First-principles data

compound	system	method	remark	log10 of the ratio of the uptake rate on W(110) to that on SiO2 at 150 °C	log10 of the ratio of the uptake rate on W(110) to that on SiO2 at 250 °C	log10 of the ratio of the uptake rate on W(110) to that on SiO2 at 350 °C
bare W(110) versus amorphous SiO2 with 4.1 OH per nm²	initial uptake of (cyclopentadienyl)tris(dimethylamido)hafnium after the inhibitor butanoic acid (100 Pa; a full layer wherever it stays), precursor at 10 Pa	transition-state theory on optB88-vdW//r2SCAN+rVV10 (no better than guessing on published processes)	r2SCAN+rVV10 missed its lab check on sticking probabilities; first steps on ideal surfaces, not a film's selectivity; one patch of a glass that a learned potential made; the slab has a lower form; this approach missed its lab check on selectivity; uptake on SiO2 is rough; uptake on W(110) is rough	3.2	2.2	1.5